Task: estimate the r2SCAN meta-GGA result for FrCuF3 in P4/mbm.
Answer: electron mass (in the ab plane) 8.4 m_e and electron mass (along c) 1.7 m_e

Task: estimate the r2SCAN meta-GGA result for SrTcF6 in R-3m.
Answer: electron mass (in the ab plane) 9.5 m_e and electron mass (along c) 10 m_e

Task: estimate the r2SCAN meta-GGA result for SrSi7N10 in Pc.
Answer: electron mass (along b) 0.45 m_e, electron mass (at 26° from a) 0.47 m_e and electron mass (at 26° from the normal to the ab plane) 0.55 m_e

Task: estimate the r2SCAN meta-GGA result for Sr3PdGa10O20 in C2/m.
Answer: electron mass (along b) 18 m_e

Q: What does r²SCAN+rVV10 give for In4SiS4 in Cc?
A: The electron mass (at 21° from the normal to the ab plane) is 0.58 m_e, the electron mass (along b) is 0.78 m_e and the electron mass (along [10−1]) is 2.3 m_e.

Q: What does r²SCAN+rVV10 give for C13H11CuNO4 in Cc?
A: The electron mass (at 5° from a) is 25 m_e.

Task: estimate the r2SCAN meta-GGA result for NaPF6·H2O in Pnna.
Answer: electron mass (along a) 0.60 m_e, electron mass (along c) 0.62 m_e and electron mass (along b) 0.64 m_e

Task: estimate the r2SCAN meta-GGA result for LiMgInCl6 in P-31c.
Answer: electron mass (in the ab plane) 0.92 m_e and electron mass (along c) 1.1 m_e